Calculated properties

Bi4Ga4CdTe (space group No. 160), +3% equibiaxial strain in (11-20); r2SCAN (remark: without LO-TO splitting); highest-frequency Γ mode without LO–TO splitting: 179 cm⁻¹